Calculated properties

We ran r²SCAN on an In atom (bonded to 6 O at 2.05 to 2.42 Å) in InGaZnO₄ quenched into the amorphous state at 3 K ps⁻¹ (defect-free, melt-quenched sample 3) (remark: such values missed their lab check, which had only other elements; a learned potential made the glass) and found that its ¹¹⁵In C_Q is 276 MHz and its η_Q is 0.85.